Calculated properties

hexagonal elemental tin (P6_3/mmc, hexagonal) | r²SCAN+D3(BJ) | average DOS within approximately ±0.2 eV of the Fermi level: 0.025 states/eV per atom
rock-salt LaTe (Fm-3m), -1.5% biaxial strain in the (111) plane | PBE | average DOS within approximately ±0.2 eV of the Fermi level: 0.587 states/eV per atom | Fermi velocity averaged over the Fermi surface: 7.818 10⁵ m/s | strain energy: 1.451 meV per atom | average of the two in-plane principal stresses (tension taken as positive): -0.507 GPa